Within SCAN+rVV10, CoPd3Ti8 (#123) (+3% biaxial strain in the (110) plane) is found to have a density of states N(E) averaged over approximately EF ± 0.4 eV of 0.751 states/eV per atom, a spin polarization near EF of 1.80 % and a maximum site-projected spin moment of 1.276 Bohr magnetons. Within HSE06 hybrid DFT, Ni5CuIn9 (P31m) is found to have a density of states N(E) averaged over approximately EF ± 0.4 eV of 0.233 states/eV per atom. Within GGA-PBEsol, Pd4Tl3 (#148) is found to have a density of states N(E) averaged over approximately EF ± 0.4 eV of 0.388 states/eV per atom, an isotropic shear modulus μ (Hill approximation) of 24.30 GPa, an isotropic Young's modulus in the Voigt–Reuss–Hill (VRH) scheme of 67.89 GPa, an elastic stiffness coefficient c11 of 154.4 GPa, an elastic stiffness coefficient c12 of 110.6 GPa and an elastic stiffness coefficient c13 of 65.40 GPa. AlIrO4 (#109) was studied in LAK, where its density of states N(E) averaged over approximately EF ± 0.4 eV equals 0.291 states/eV per atom. Within HSE03+SOC, AgCr6Se8 (#148) (on the lattice of Mo6AgSe8) is found to have a density of states N(E) averaged over approximately EF ± 0.4 eV of 0.320 states/eV per atom. Within r²SCAN+SOC, Co3RuNi4Si4 (P-1) (-1% biaxial strain in the (100) plane) is found to have a density of states N(E) averaged over approximately EF ± 0.4 eV of 0.749 states/eV per atom. Within vdW-DF2, Al5InN6Zr12 (#189) is found to have a density of states N(E) averaged over approximately EF ± 0.4 eV of 0.396 states/eV per atom. Al3As3B5Sb5 (#156) was studied in GGA-PBEsol, where its density of states N(E) averaged over approximately EF ± 0.4 eV equals 0.172 states/eV per atom.